Computed values

According to LDA, a (110) slab of MoSi2-type OsAl$_2$ (film thickness 8.9 Å) (remark: doubtful: it includes the strain energy of another functional's geometry) has a specific surface energy of 2.41 J/m^2. According to r2SCAN, a (100) slab of ordered Hf$_{0.5}$Ti$_{0.5}$TaGe (I4mm) (film thickness 7.6 Å) has a specific surface energy of 2.40 J/m^2. According to r2SCAN, a (11-20) slab of Sc$_2$SnN (P6$_3$/mmc) (film thickness 4.9 Å) has a specific surface energy of 1.53 J/m^2. At the MACE-MPA-0 (machine-learned potential) level, a (100) slab of Cs$_2$PdH$_4$ (P4$_2$/mnm) (film thickness 6.1 Å) shows a specific surface energy of 0.25 J/m^2. At the PBEsol level, the (010) surface of HgGeSe (P21/m) (5.9 Å film) shows a specific surface energy of 0.36 J/m^2. According to r2SCAN, the (100) surface of ScMnRuSi2 (I-4m2) (7.7 Å film) has a specific surface energy of 2.15 J/m^2. According to r2SCAN, the (100) surface of CsK2AsO4 (I-42m) (9.6 Å film) has a specific surface energy of 0.40 J/m^2. According to vdW-DF-C09, a (010) slab of Mg$_3$LaY$_2$Ir$_3$ (Amm2) (film thickness 6.3 Å) (remark: doubtful: it includes the strain energy of another functional's geometry) has a specific surface energy of 1.73 J/m^2. According to PBEsol, the (0001) surface of Ir (P63/mmc) (6.6 Å film) has a specific surface energy of 2.73 J/m^2. At the HSE03 level, a (100) slab of Na$_2$Tl$_3$Br$_5$ (C2/m) (film thickness 12.7 Å) (remark: doubtful: it includes the strain energy of another functional's geometry) shows a specific surface energy of 0.15 J/m^2. At the HSE12s level, a (110) slab of ordered In$_{0.5}$Ga$_{0.5}$Bi (C2/m) (film thickness 12.8 Å) (remark: doubtful: it includes the strain energy of another functional's geometry) shows a specific surface energy of 0.37 J/m^2. At the PBEsol level, a (0001) slab of Mn$_3$Ni (P6$_3$/mmc) (film thickness 5.9 Å) (remark: doubtful) shows a specific surface energy of 3.28 J/m^2. According to HSE06, a (001) slab of CsHS$_2$O$_7$ (P-1) (film thickness 8.6 Å) has a specific surface energy of 0.12 J/m^2. At the PBEsol level, a (11-20) slab of ordered Cd$_{0.75}$Hg$_{0.25}$Te (P3m1) (film thickness 9.2 Å) shows a specific surface energy of 0.21 J/m^2. According to HSEsol, the (101) surface of Hf5Te4 (I4/m) (7.0 Å film) (remark: doubtful: it includes the strain energy of another functional's geometry) has a specific surface energy of 1.22 J/m^2. At the HSE12 level, the (010) surface of YIr2B2 (Fddd) (9.2 Å film) (remark: doubtful: it includes the strain energy of another functional's geometry) shows a specific surface energy of 2.08 J/m^2. At the r2SCAN+SOC level, a (100) slab of BaInP (Pnma) (film thickness 7.6 Å) (remark: doubtful: it includes the strain energy of another functional's geometry) shows a specific surface energy of 0.77 J/m^2. According to PBEsol, the (11-20) surface of BaRhZn2 (R3m) (6.5 Å film) has a specific surface energy of 0.87 J/m^2. At the r2SCAN+rVV10 level, a (010) slab of Ba$_2$Cu$_3$O$_5$ (Immm) (film thickness 5.9 Å) shows a specific surface energy of 1.09 J/m^2. At the r2SCAN level, the (100) surface of Mn2Ge (I4/mmm) (8.8 Å film) shows a specific surface energy of 1.32 J/m^2. According to r2SCAN+D3(BJ), a (001) slab of Cu$_8$Sn (I4/mmm) (film thickness 7.4 Å) has a specific surface energy of 1.86 J/m^2. According to SevenNet-l3i5 (machine-learned potential), a (100) slab of Au$_2$Cu$_8$Si (C2/m) (film thickness 12.7 Å) has a specific surface energy of 1.30 J/m^2. At the MEAM (force field) level, a (001) slab of PtCu$_2$ (I4$_1$/amd) (film thickness 5.6 Å) shows a specific surface energy of 2.01 J/m^2. According to r2SCAN, the (100) surface of ZrGaSe (P4/nmm) (7.3 Å film) has a specific surface energy of 1.37 J/m^2.